## Zn2AgCu3Si2Te8 in C2
B3PW91 results
remark: doubtful: it includes the strain energy of another functional's geometry
mixing enthalpy with respect to I-42m Cu2ZnSiTe4 and I-42m Ag2ZnSiTe4: 4.792 meV/atom